Computed values

zircon-type hafnium silicate, Ge replacing Hf (Ge_Hf), charge +1, spin 1/2, about C1 symmetry, nucleus: O with 1 Si at 1.68 Å, 1 Ge at 1.93 Å and 1 Hf at 2.37 Å, 2.62 Å from the atom with the most spin; hybrid DFT (HSE06); ¹⁷O A-tensor eigenvalue of smallest magnitude -2.86 MHz; intermediate-magnitude principal value of the ¹⁷O hyperfine tensor -2.97 MHz; ¹⁷O principal hyperfine coupling constant (largest in magnitude) -13.6 MHz; A_iso^core(¹⁷O) 2.56 MHz
ferroelectric orthorhombic hafnium oxide, Si–Zr defect pair (Si_Hf–Zr_Hf), charge +1, spin 1/2, about C1 symmetry, nucleus: O with 1 Si at 1.87 Å and 2 Hf at 2.10 to 2.23 Å, 2.22 Å from the atom with the most spin; hybrid DFT (HSE06) (remark: the electron may be partly the host's own); ¹⁷O A-tensor eigenvalue of smallest magnitude -8.66 MHz; intermediate-magnitude principal value of the ¹⁷O hyperfine tensor -9.32 MHz; ¹⁷O principal hyperfine coupling constant (largest in magnitude) -139 MHz; A_iso^core(¹⁷O) 36.8 MHz
α-Al2O3 (R-3c), Cd on Al's site, charge 0, spin 1/2, about C1 symmetry, nucleus: O with 3 Al at 1.81 to 1.92 Å and 1 Cd at 2.05 Å, 2.81 Å from the atom with the most spin; hybrid DFT (HSE06); ¹⁷O A-tensor eigenvalue of smallest magnitude 4.51 MHz; intermediate-magnitude principal value of the ¹⁷O hyperfine tensor 4.60 MHz; ¹⁷O principal hyperfine coupling constant (largest in magnitude) -28.4 MHz; A_iso^core(¹⁷O) 8.94 MHz
monoclinic zirconia, Al–H defect pair (Al_Zr–Hᵢ), charge +1, spin 1/2, about C1 symmetry, nucleus: O with 3 Zr at 2.05 to 2.17 Å, 2.67 Å from the atom with the most spin; hybrid DFT (HSE06) (remark: a lower, rearranged state exists); ¹⁷O A-tensor eigenvalue of smallest magnitude 1.00 MHz; intermediate-magnitude principal value of the ¹⁷O hyperfine tensor 1.25 MHz; ¹⁷O principal hyperfine coupling constant (largest in magnitude) -30.2 MHz; A_iso^core(¹⁷O) 8.76 MHz
HZO (No. 7), F–N defect pair (F_O–N_O), polar orthorhombic phase, Hf and Zr in alternate (001) planes, charge -1, spin 1/2, on the O site with 1 Hf and 2 Zr at a mean 2.11 Å and the O site with 2 Hf and 2 Zr at a mean 2.19 Å, about C1 symmetry, nucleus: O with 2 Zr at 2.01 to 2.20 Å and 1 Hf at 2.08 Å, 2.2 Å from the atom with the most spin; hybrid DFT (HSE06); ¹⁷O A-tensor eigenvalue of smallest magnitude -0.99 MHz; intermediate-magnitude principal value of the ¹⁷O hyperfine tensor -1.43 MHz; ¹⁷O principal hyperfine coupling constant (largest in magnitude) -12.5 MHz; A_iso^core(¹⁷O) 2.16 MHz
beta-gallium oxide (No. 12), Ir replacing Ga (Ir_Ga), charge +2, spin 1, on the Ga site with 6 O at a mean 2.00 Å, about Cs symmetry, nucleus: O with 2 Ga at 1.90 to 2.03 Å and 1 Ir at 1.94 Å, 1.94 Å from the atom with the most spin, mean of 2 alike; hybrid DFT (HSE06); ¹⁷O A-tensor eigenvalue of smallest magnitude 3.55 MHz; intermediate-magnitude principal value of the ¹⁷O hyperfine tensor 4.53 MHz; ¹⁷O principal hyperfine coupling constant (largest in magnitude) -38.0 MHz; A_iso^core(¹⁷O) 11.1 MHz